PBEsol gives orthorhombic Li2Ga intermetallic [Cmcm] a density of states within about 0.2 eV of the Fermi energy of 0.244 states/eV per atom.